First-principles data

Compound	Space group	Case	Method	Remark	Result	observed
dinickel silicide	Fm-3m, #225	-	GGA-PBEsol	-	theoretical band gap 0.0 eV	Ni2Si (Pnma): band gap 0 eV (metallic, no gap)
Bi2Mg2RbCs	P4mm, #99	v(Bi) (q = 0) (site 1 of 2), 24-atom cell	r2SCAN+D3(BJ)-ATM	-	largest spin moment on one atom 0.073 μB	-
CsYMnBr6	P312	(11-20) surface, 10.5 Å film	r2SCAN meta-GGA	-	electron affinity 3.1 eV	-
ordered Hf0.25Zr0.75N	P-6m2, #187	-	r2SCAN meta-GGA	-	lattice constant a 3.175 Å; lattice constant c 10.95 Å	-
PtY4Se2S	P2/m, #10	v(S) (q = 0), 32-atom cell, from the pure elements	r2SCAN meta-GGA	-	formation energy 5.0 eV	-
Cd3ZnSTe3	R3m	-	r2SCAN+D3(BJ)-ATM+SOC	-	mean electron effective mass 0.10 m_e	-
Mo3V4	R-3m, #166	-	GGA-PBEsol	without LO-TO splitting	highest zone-center phonon frequency 288 cm-1	-
Ga2Ru2V3	R-3m, #166	(10-11) slab, 3.6 Å film	GGA-PBEsol	-	work function 4.8 eV	-
ordered Ta0.2Nb0.8Mn	P4/mmm, #123	(101) slab, 11.9 Å film	GGA-PBEsol	-	density of states within about 0.2 eV of the Fermi level 0.846 states/eV per atom	-
AgPd2Mg7	P3m1, #156	(11-20) slab, 9.2 Å film	r2SCAN meta-GGA	-	surface energy 0.7 J/m2	-
SrMnZrN3	P21/m	(010) surface, 9.9 Å film	HISS	doubtful: this k-mesh is coarse for a metal	electron affinity 2.4 eV	-
Cu3Au13	Amm2, #38	v(Au) (q = 0) (site 2 of 7), 32-atom cell	r2SCAN meta-GGA	-	density of states within about 0.4 eV of the Fermi level 0.259 states/eV per atom	-
L12 SnPd3	-	(311) slab, 6.0 Å film	HSE06 hybrid DFT	doubtful	work function 4.5 eV	-
1T-platinum ditelluride	-	Ni(Pt), 1 in 9	GGA-PBEsol	-	substitution energy 0.5 eV	-
1T-ZrTe2	P-3m1	Mg substituting for Zr, 1 in 9	DFT-LDA	doubtful	density of states within about 0.4 eV of the Fermi level 0.326 states/eV per atom	-
Mo3TaSe6Te2	P1, #1	Mo(i) (q = 0), 24-atom cell	DFT-LDA	doubtful: the cells may differ in a second way, such as a distortion that only some of them made, so their differences needn't come from the stated change	density of states within about 0.4 eV of the Fermi level 0.309 states/eV per atom	-